formula & symmetry & case & theory & remark & result \\
\hline
beta-InSe & P6$_3$/mmc & ε_[0001] = +2%, uniaxial & optPBE-vdW & - & lowest zone-centre optic mode frequency (negative when imaginary) 14.74 1/cm \\
CaLaIrAu intermetallic & Amm2 & - & DFT-LDA & doubtful: it includes the strain energy of another functional's geometry & enthalpy of formation -0.66 eV/atom \\
Ga$_2$STe$_2$ & C2/m & +3.6% shear, axes [001] and [010] & HSE06+D3(BJ) & - & theoretical E$_g$^dir 1.648 eV \\
NaBSe$_2$ & I$\bar{4}$2d & same cell size and shape as AgBSe$_2$ & GGA-PBEsol & - & mean nearest-neighbour (NN) spacing 2.199 Å; avg. NN distance at the Na site (4 neighbors) 2.652 Å \\